Computed values

PBEsol gives ordered PdGe0.5Si0.5 [#11] a DOS within ~0.2 eV of EF of 0.286 states/eV per atom.

PBEsol predicts that CrNbCN [#160] has a DOS within ~0.2 eV of EF of 0.408 states/eV per atom, an average electron speed at the Fermi level of 3.415 10⁵ m/s, an electron spin polarization in an energy window around EF of 9.61 %, a max. atomic spin moment ms of 1.933 μB, a ħω_p (directional average) of 4.524 eV and a basal-plane Drude plasma energy ħω_p of 4.946 eV.

vdW-DF2 predicts that WGeSi [I4mm] (+1.5% biaxial strain in the (100) plane) has a DOS within ~0.2 eV of EF of 0.213 states/eV per atom and an average electron speed at the Fermi level of 4.644 10⁵ m/s.

r²SCAN+D3(BJ)-ATM predicts that TaZrS3Te [#156] has a DOS within ~0.2 eV of EF of 0.663 states/eV per atom.

r²SCAN+rVV10 gives PtNiSn2 [#164] a DOS within ~0.2 eV of EF of 0.427 states/eV per atom and an average electron speed at the Fermi level of 8.493 10⁵ m/s.

PBE predicts that Sc2GaPAs2 [#187] has a DOS within ~0.2 eV of EF of 0.330 states/eV per atom.

r2SCAN predicts that Eu2HgAl [Fm-3m] (remark: doubtful) has a DOS within ~0.2 eV of EF of 1.476 states/eV per atom and an electron spin polarization in an energy window around EF of 56.84 %.

PBE gives TiIrSi2 [#123] a DOS within ~0.2 eV of EF of 0.531 states/eV per atom and an average electron speed at the Fermi level of 4.226 10⁵ m/s.

revPBE+D3(BJ)+SOC gives AgAl [#187] a DOS within ~0.2 eV of EF of 0.230 states/eV per atom and an average electron speed at the Fermi level of 9.863 10⁵ m/s.

PBEsol gives MnCo4Ni3 [#115] a DOS within ~0.2 eV of EF of 0.969 states/eV per atom, an electron spin polarization in an energy window around EF of -29.96 % and a max. atomic spin moment ms of 3.024 μB.

PBE gives Pt2LiZn [P4/mmm] a DOS within ~0.2 eV of EF of 0.246 states/eV per atom, an average electron speed at the Fermi level of 8.042 10⁵ m/s, a Hill shear modulus of 54.38 GPa, a Young's modulus E in the Hill approximation of 144.1 GPa, a C11 of 166.7 GPa and a C12 of 118.3 GPa.

PBEsol predicts that ordered Zr0.75Ti0.25N [#166] (under biaxial strain of -3% in the (0001) plane, other dimensions fixed) has a DOS within ~0.2 eV of EF of 0.304 states/eV per atom, an E(ε) − E(0) of 42.08 meV atom⁻¹ and a mean in-plane stress σ∥ (positive = tensile) of -21.45 GPa.

PBE+D3(BJ) gives Bi2Te [#129] (at 0.5 GPa) a DOS within ~0.2 eV of EF of 0.588 states/eV per atom.

r2SCAN predicts that NiAl5 [#12] (+1.5% isotropic strain within the (001) plane) has a DOS within ~0.2 eV of EF of 0.363 states/eV per atom and a mean in-plane stress σ∥ (positive = tensile) of 2.927 GPa.

r²SCAN+rVV10 gives BiVAs2Cl2 [#6] (keeping the LuVAs2Cl2 lattice) a DOS within ~0.2 eV of EF of 0.292 states/eV per atom, an electron spin polarization in an energy window around EF of -10.18 % and a max. atomic spin moment ms of 2.043 μB.

r2SCAN predicts that CsCl-type CaHg [#221] has a DOS within ~0.2 eV of EF of 0.529 states/eV per atom and an average electron speed at the Fermi level of 8.736 10⁵ m/s.

r²SCAN+SOC predicts that rock-salt TiN [Fm-3m] has a DOS within ~0.2 eV of EF of 0.411 states/eV per atom and an average electron speed at the Fermi level of 7.233 10⁵ m/s.

PBEsol gives a free-standing 2D crystal of VSnSe4 (uniaxial strain of +1% in the sheet plane, transverse to the shortest primitive vector) a DOS within ~0.2 eV of EF of 0.468 states/eV per atom, an E(ε) − E(0) of 0.680 meV atom⁻¹ and a 2D uniaxial stress σ (positive in tension) of 0.640 N/m.

vdW-DF-C09 predicts that Pb5C4Ge [R3m] has a DOS within ~0.2 eV of EF of 0.216 states/eV per atom.

r2SCAN gives TiVSiGe [Pm] a DOS within ~0.2 eV of EF of 0.583 states/eV per atom and an average electron speed at the Fermi level of 3.748 10⁵ m/s.

r2SCAN predicts that MoSiC2 [#115] (+2% isotropic strain within the (001) plane) has a DOS within ~0.2 eV of EF of 0.666 states/eV per atom, an average electron speed at the Fermi level of 3.886 10⁵ m/s and a mean in-plane stress σ∥ (positive = tensile) of 5.547 GPa.

PBE+D3(BJ) gives SbVBi2I2 [#187] a DOS within ~0.2 eV of EF of 0.833 states/eV per atom, an electron spin polarization in an energy window around EF of -5.53 % and a max. atomic spin moment ms of 1.931 μB.

vdW-DF2 gives Sn2Ge3Si3 [Cm] (+0.5% uniaxial strain along [100]) a DOS within ~0.2 eV of EF of 0.067 states/eV per atom, an E(ε) − E(0) of 0.216 meV atom⁻¹ and an axial stress under uniaxial loading (tensile positive) of 0.462 GPa.

optB86b-vdW gives La4TiCAs4 [#187] (remark: doubtful) a DOS within ~0.2 eV of EF of 0.332 states/eV per atom.